Simulation summary

PBEsol run on GaScO₃ (#161), -3% uniaxial strain along [0001] finished: E_strain = 6.092 meV per atom, uniaxial stress σ (positive in tension) = -5.796 GPa
PET-OMat-S (machine-learned potential) run on TiW3 (C2/m), -1% uniaxial strain along [010] finished: E_strain = 1.092 meV per atom, uniaxial stress σ (positive in tension) = -2.165 GPa
SevenNet-0 (machine-learned potential) run on orthorhombic platinum silicide (#62), +1% biaxial strain in the (001) plane finished: E_strain = 0.985 meV per atom, avg. in-plane stress (+ = tension) = 0.976 GPa
PBE+D3(BJ) run on W₄SSe₇ (#8), +1.5% uniaxial strain along [100] finished: E_strain = 0.719 meV per atom, uniaxial stress σ (positive in tension) = 0.828 GPa
PBE run on Ge₃Si (#12), +3% uniaxial strain along [001] finished: E_strain = 7.607 meV per atom, uniaxial stress σ (positive in tension) = 3.490 GPa
PBEsol run on cesium strontium bromide (CsSrBr₃) (#62), +3% biaxial strain in the (001) plane (remark: doubtful: it includes the strain energy of another functional's geometry) finished: E_strain = 11.79 meV per atom
CHGNet 0.3.0 (machine-learned potential) run on GeSi7 (Amm2), +0.5% uniaxial strain along [001] finished: E_strain = 0.090 meV per atom, uniaxial stress σ (positive in tension) = 0.295 GPa
MACE-MPA-0 (machine-learned potential) run on FeMnTe₂ (#164), -1% biaxial strain in the (0001) plane finished: E_strain = 1.129 meV per atom, avg. in-plane stress (+ = tension) = -0.864 GPa
SevenNet-0 (machine-learned potential) run on NiPtFe₆ (#123), -1% uniaxial strain along [100] finished: E_strain = 0.447 meV per atom, uniaxial stress σ (positive in tension) = -1.018 GPa
PET-OMat-S+D3(BJ) (machine-learned potential) run on Al₃InSc₃N₇ (#107), +4.5% shear strain between [110] and [001] finished: E_strain = 10.55 meV per atom, shear stress = 7.420 GPa
PBEsol run on Ni₂GeSi (#11), +1.6% biaxial strain in the (100) plane, other dimensions held (remark: doubtful) finished: E_strain = 6.407 meV per atom
GFN1-xTB (tight binding) run on Ge₂Si (#119), +2% biaxial strain in the (110) plane, other dimensions held finished: E_strain = 9.121 meV per atom, avg. in-plane stress (+ = tension) = 2.935 GPa
MACE-MPA-0 (machine-learned potential) run on Zn₃Mg₂O₅ (#8), +1.2% biaxial strain in the (001) plane finished: E_strain = 1.573 meV per atom, avg. in-plane stress (+ = tension) = 1.673 GPa
PBE run on Ti₂CaBaO₆ (#99), -1% biaxial strain in the (001) plane finished: E_strain = 0.673 meV per atom, avg. in-plane stress (+ = tension) = -0.893 GPa
LDA run on Zn7S2Se5 (R3m), +0.75% uniaxial strain along [0001] finished: E_strain = 0.417 meV per atom, uniaxial stress σ (positive in tension) = 0.854 GPa
PET-MAD-S 1.6 (machine-learned potential) run on YTlOSe (Pmm2), +1.6% biaxial strain in the (010) plane (remark: doubtful: it relaxed to a cell whose proportions differ from the given one's by over 8%) finished: E_strain = 3.038 meV per atom, avg. in-plane stress (+ = tension) = 0.952 GPa
PET-OMat-S (machine-learned potential) run on GeSb2SeTe3, sheet, +0.5% biaxial strain in its plane finished: E_strain = 0.202 meV per atom, average in-plane stress (tensile positive) = 0.306 N/m
PET-MAD-S 1.6+D3(BJ) (machine-learned potential) run on wurtzite gallium nitride (#186), +0.5% biaxial strain in the (0001) plane finished: E_strain = 0.748 meV per atom, avg. in-plane stress (+ = tension) = 2.131 GPa
PBE run on Bi₃Tl₂LiSe₆ (#12), -0.75% biaxial strain in the (010) plane finished: E_strain = 0.748 meV per atom, avg. in-plane stress (+ = tension) = -0.510 GPa
CHGNet 0.3.0 (machine-learned potential) run on yttrium monoxide (YO) (#216), +2% biaxial strain in the (110) plane, other dimensions held finished: E_strain = 6.061 meV per atom, avg. in-plane stress (+ = tension) = 2.960 GPa
CHGNet 0.3.0 (machine-learned potential) run on SnHfS₂Se₂, two-dimensional structure, +6% biaxial strain in its plane finished: E_strain = 30.20 meV per atom, average in-plane stress (tensile positive) = 1.804 N/m
CHGNet 0.3.0 (machine-learned potential) run on MgCdZnO3 (P3m1), +1.5% uniaxial strain along [1-100] finished: E_strain = 0.372 meV per atom, uniaxial stress σ (positive in tension) = 1.000 GPa
PET-OMat-S (machine-learned potential) run on Pb₄Zn₄CoY₂ (#25), +2% biaxial strain in the (010) plane, other dimensions held finished: E_strain = 6.872 meV per atom, avg. in-plane stress (+ = tension) = 2.323 GPa
PET-OMat-S (machine-learned potential) run on Ni₃Ru₇ (#38), +1.6% biaxial strain in the (100) plane finished: E_strain = 10.23 meV per atom, avg. in-plane stress (+ = tension) = 7.577 GPa
MACE-MPA-0 (machine-learned potential) run on TiSiN₂O (#9), +1.2% biaxial strain in the (010) plane (remark: doubtful: it relaxed to a cell whose proportions differ from the given one's by over 8%) finished: E_strain = -9.938 meV per atom, avg. in-plane stress (+ = tension) = 0.776 GPa
LDA run on Ge₂SbScTe₅ (#156), +3.6% biaxial strain in the (0001) plane, other dimensions held finished: E_strain = 24.27 meV per atom, avg. in-plane stress (+ = tension) = 3.566 GPa
PET-OMat-S (machine-learned potential) run on barium indium tantalate (Ba₂InTaO₆) (#123), -1.5% biaxial strain in the (110) plane finished: E_strain = 5.472 meV per atom, avg. in-plane stress (+ = tension) = -4.020 GPa
r2SCAN run on NbNaN₂ (#166), -1% uniaxial strain along [1-100] finished: E_strain = 1.571 meV per atom, uniaxial stress σ (positive in tension) = -4.084 GPa
LDA run on platinum disulfide (PtS₂) (#164), +2% biaxial strain in the (0001) plane finished: E_strain = 11.13 meV per atom, avg. in-plane stress (+ = tension) = 5.304 GPa
EAM (force field) run on Ni₄Pt₂Fe (#166), -2.4% biaxial strain in the (0001) plane, other dimensions held finished: E_strain = 20.23 meV per atom, avg. in-plane stress (+ = tension) = -12.00 GPa
rigid-ion Morse (force field) run on strontium stannate (SrSnO₃) (#127), +1.6% biaxial strain in the (001) plane finished: E_strain = 5.597 meV per atom, avg. in-plane stress (+ = tension) = 4.081 GPa
PBEsol run on ZnSiN2 (P3m1), +1.5% biaxial strain in the (0001) plane finished: E_strain = 5.601 meV per atom, avg. in-plane stress (+ = tension) = 5.748 GPa